Li2Al2SeS3 (space group C2) | hybrid DFT (HSE06) | mixing energy relative to LiAlS2 and LiAlSe2 in the I-42d structure: 3.991 meV per atom